Computed values

MS-B86bl gives B4Fe2Ta in Immm a magnetic moment of 0.30 μ_B/atom.